crystal & case & method & remark & result \\
\hline
adlayer of atomic Si on Si/Ti-terminated C54-TiSi2(131) (axes a < b < c) & lateral cell area: 1.11 nm² & rev-vdW-DF2 & lies above a mixture of thinner and denser layers in rev-vdW-DF2 & φ (coverage 3.6 nm⁻²) 4.92 eV; adsorbate Bader charge, averaged over the adlayer, at 3.6 adsorbates/nm² -0.17 e; φ (coverage 5.4 nm⁻²) 5.08 eV; adsorbate Bader charge, averaged over the adlayer, at 5.4 adsorbates/nm² -0.14 e \\
the gas-phase dissociative electron attachment e⁻ + MoOBr4 → MoOBr3 + Br⁻ & - & PBE0-D3(BJ)//ωB97X-D3(BJ) & not checked against measurements & thermochemical threshold at 0 K -1.88 eV \\
gas-phase reaction GeCl3(StBu) → GeCl3 + StBu & - & PBE0-D3(BJ) & - & d(Ge-S) to the leaving ligand in the reactant 2.174 Å; summed Wiberg-Mayer bond order to the departing ligand 1.00; relaxed force constant of the bond that breaks 236 N/m; Bader fragment charge of the leaving ligand before dissociation -0.24 e; vertical electronic dissociation energy (unrelaxed fragments) 306 kJ/mol \\
4H-SiC & interstitial C, 4H polytype, charge +2, on the C site with 4 Si at 1.89 Å, atom: Si with 4 C at 1.84 to 1.89 Å, 1.9 Å from the defect & PBEsol ΔSCF on r2SCAN geometries & such values missed their lab check; the frozen core may make Si's shifts 10 to 20% too large & Si 2p core-level shift relative to the same site in the perfect crystal 1.19 eV; ΔE$_B$(Si 2p) relative to the perfect-crystal Si site average 1.17 eV \\